{"compound": "Hg2MnTcF12", "space_group": "C2/m", "method": "r2SCAN+D3(BJ)", "Tc–neighbour distance averaged over the 6 closest atoms [Å]": 1.938, "Mn–neighbour distance averaged over the 6 closest atoms [Å]": 1.815}